tetragonal ThRu$_{2}$Sn$_{2}$ in I4/mmm by MS2 -> density of states within about 0.2 eV of the Fermi level 0.462 states/eV per atom
tetragonal Ti$_{2}$NiCu in P4/mmm by PBEsol -> density of states within about 0.2 eV of the Fermi level 1.405 states/eV per atom, mean Fermi velocity 2.323 10⁵ m/s
hexagonal TiReGe in P$\bar{6}$2m by LDA -> density of states within about 0.2 eV of the Fermi level 0.241 states/eV per atom
trigonal TaNb$_{2}$P$_{3}$ in P$\bar{3}$m1 by PBE -> density of states within about 0.2 eV of the Fermi level 0.690 states/eV per atom
tetragonal ordered Hf$_{0.8}$Zr$_{0.2}$C in I4/mmm, +0.75% biaxial strain in the (001) plane by PBE -> density of states within about 0.2 eV of the Fermi level 0.135 states/eV per atom, energy relative to the unstrained cell 2.384 meV/atom, mean in-plane stress, positive in tension 4.067 GPa
TiInN2 in C2/m, +1% uniaxial strain along [010] by LAK -> density of states within about 0.2 eV of the Fermi level 0.398 states/eV per atom
Ni6Ge2P in P-62m by r2SCAN -> density of states within about 0.2 eV of the Fermi level 0.218 states/eV per atom
W5Ta in Cmmm by rSCAN -> density of states within about 0.2 eV of the Fermi level 0.373 states/eV per atom
orthorhombic PdAuSn$_{8}$ in C222, +0.75% biaxial strain in the (001) plane by WC (remark: doubtful) -> density of states within about 0.2 eV of the Fermi level 0.424 states/eV per atom
orthorhombic TaNb$_{2}$C$_{3}$ in Immm, -1% biaxial strain in the (001) plane by LDA -> density of states within about 0.2 eV of the Fermi level 0.321 states/eV per atom, energy relative to the unstrained cell 4.764 meV/atom, mean in-plane stress, positive in tension -7.267 GPa
trigonal Ge$_{2}$SbGaTe$_{5}$ in P3m1 by AM05 -> density of states within about 0.2 eV of the Fermi level 0.278 states/eV per atom
monoclinic ordered TiSi$_{0.5}$Ge$_{0.5}$ in C2/m, -1.2% biaxial strain in the (010) plane by PBE -> density of states within about 0.2 eV of the Fermi level 0.524 states/eV per atom, energy relative to the unstrained cell 2.692 meV/atom, mean in-plane stress, positive in tension -2.420 GPa
hexagonal Ti$_{4}$CoAlN$_{2}$ in P$\bar{6}$m2 by SCAN -> density of states within about 0.2 eV of the Fermi level 0.745 states/eV per atom
cubic MoGa in P2$_{1}$3 by r2SCAN -> density of states within about 0.2 eV of the Fermi level 0.667 states/eV per atom
RuSnBa2O6 in P4/mmm, No. 123 by WC -> density of states within about 0.2 eV of the Fermi level 0.341 states/eV per atom, spin polarisation near the Fermi level -17.18 %
Ga2PSb in P3m1 by r2SCAN+D3(BJ) -> density of states within about 0.2 eV of the Fermi level 0.031 states/eV per atom
Ru2GeSi in P4/mmm by WC -> density of states within about 0.2 eV of the Fermi level 0.147 states/eV per atom
tetragonal titanium dihydride by PBE -> density of states within about 0.2 eV of the Fermi level 0.419 states/eV per atom, shear modulus (Hill average) 21.51 GPa, Young's modulus (Hill average) 61.38 GPa, elastic constant C11 212.9 GPa, elastic constant C12 106.4 GPa, elastic constant C13 118.7 GPa
PtPd4 in R-3m, +2% uniaxial strain along [0001] by PW91 -> density of states within about 0.2 eV of the Fermi level 1.968 states/eV per atom
Ga4Sb3Bi in P-43m by PBEsol -> density of states within about 0.2 eV of the Fermi level 0.024 states/eV per atom
Ga3N2As in P3m1 by WC -> density of states within about 0.2 eV of the Fermi level 0.115 states/eV per atom
orthorhombic Ta$_{3}$Zn in Pmm2 by vdW-DF-cx -> density of states within about 0.2 eV of the Fermi level 0.893 states/eV per atom
tetragonal TiTaNbC$_{3}$ in I4mm, -1% uniaxial strain along [110] by r2SCAN -> density of states within about 0.2 eV of the Fermi level 0.316 states/eV per atom, energy relative to the unstrained cell 2.268 meV/atom, uniaxial stress, positive in tension -6.515 GPa
hcp copper, +0.75% biaxial strain in the (10-10) plane by LDA -> density of states within about 0.2 eV of the Fermi level 0.305 states/eV per atom, mean Fermi velocity 10.12 10⁵ m/s, energy relative to the unstrained cell 1.286 meV/atom, mean in-plane stress, positive in tension 2.166 GPa
HgGeO3 in R32, at a pressure of 12 GPa by PBEsol (remark: doubtful) -> density of states within about 0.2 eV of the Fermi level 0.024 states/eV per atom
rhombohedral GeSiCSn in R3m, -2.4% biaxial strain in the (10-10) plane by PBE -> density of states within about 0.2 eV of the Fermi level 0.216 states/eV per atom, energy relative to the unstrained cell 10.99 meV/atom, mean in-plane stress, positive in tension -3.839 GPa
rhombohedral AuIn$_{2}$ in R3m by PBE -> density of states within about 0.2 eV of the Fermi level 0.439 states/eV per atom, mean Fermi velocity 10.65 10⁵ m/s
hexagonal HfReS$_{2}$Se$_{2}$ in P$\bar{6}$m2, +3.6% biaxial strain in the (0001) plane by MS2 -> density of states within about 0.2 eV of the Fermi level 0.341 states/eV per atom
orthorhombic SrCuO$_{2}$, -1.5% biaxial strain in the (001) plane by r2SCAN -> density of states within about 0.2 eV of the Fermi level 0.171 states/eV per atom
MoFe in Cmme by PBEsol -> density of states within about 0.2 eV of the Fermi level 0.760 states/eV per atom, spin polarisation near the Fermi level 0.89 %, largest spin moment on one atom 2.215 μB
rhombohedral LaNi$_{2}$Si in R$\bar{3}$m, +3.38% shear strain between [0001] and [11-20] by r2SCAN -> density of states within about 0.2 eV of the Fermi level 0.602 states/eV per atom, mean Fermi velocity 4.611 10⁵ m/s, energy relative to the unstrained cell 0.596 meV/atom, shear stress 0.367 GPa
SrPbRu2O6 in I-42m, +2.4% biaxial strain in the (100) plane, other dimensions held by PBE -> density of states within about 0.2 eV of the Fermi level 0.467 states/eV per atom, spin polarisation near the Fermi level -36.45 %, largest spin moment on one atom 1.337 μB, mean in-plane stress, positive in tension 8.002 GPa